DFT results

Ca₂HgAsP (space group Cmc2₁) by r2SCAN meta-GGA -> mean Bader basin volume (Ca) 14.6 Å³, mean Bader basin volume (Hg) 25.7 Å³, mean Bader basin volume (As) 34.4 Å³, mean Bader basin volume (P) 33.6 Å³
Ir₄GeSi₃ (space group Pm) by r2SCAN meta-GGA -> mean Bader basin volume (Ir) 19.1 Å³, mean Bader basin volume (Ge) 12.2 Å³, mean Bader basin volume (Si) 9.2 Å³